## PdTe2 in P-3m1, Al substituting for Pd, 1 in 9
DFT-PBEsol results
substitution energy: 0.36 eV

## Co4Al13 in Pnnm, Ga substituting for Al (site 8 of 15), 1 in 78
MACE-MPA-0 (machine-learned potential) results
substitution energy: 0.25 eV

## TaPd in P4/nmm, molybdenum-for-tantalum substitution, 1 in 16
DFT-r2SCAN results
substitution energy: 1.11 eV

## Sr$_{3}$Ag$_{9}$In$_{2}$ in C2/m, calcium-for-strontium substitution (18-fold site), 1 in 6
DFT-HSE06 results
substitution energy: 0.28 eV